First-principles data

formula, space group, theory, remark, ΔHf [eV atom⁻¹]
ordered Mg0.5Cd0.5Te, "R3m, No. 160", PBEsol, -, -0.60
Nb2Os3Sn2, R3m, PET-OMat-S (machine-learned potential), -, -0.06
Ba3SrAu2O, "P1, No. 1", r2SCAN, doubtful: it includes the strain energy of another functional's geometry, -1.24
Ti4PbSn, P-6m2, LDA, -, -0.28
LiNbSe3, "R-3, No. 148", SCAN+rVV10, -, -0.93
In2GaP3, "P-4m2, No. 115", HSE06, -, -0.37
B6NSb5, "Pmm2, No. 25", PBEsol, -, 0.47
Mg4RuAu3, P4/mmm, LDA, doubtful: it includes the strain energy of another functional's geometry, -0.42
Zr4CoNi3Ge4, "I-42m, No. 121", PBEsol, -, -0.80
Ta3ReS6Se2, "Imm2, No. 44", r²SCAN+D3(BJ), -, -1.07
Bi6Se4S2Te3, "P-1, No. 2", r2SCAN, doubtful: it includes the strain energy of another functional's geometry, -0.33
Hf5CrN6, "C2/m, No. 12", PBEsol, not the ground state; doubtful, -1.61
Ti8Ir3Cu5, P4mm, LDA, doubtful: it includes the strain energy of another functional's geometry, -0.30
C5H8BrIN2OTe, "P-1, No. 2", SevenNet-l3i5+D3(BJ) (machine-learned potential), -, -0.28
Ta6Te, "C2/c, No. 15", HSE06, -, 0.02
Sn4HgSe2Te3, "R3m, No. 160", PET-OMAD-S (machine-learned potential), -, -0.30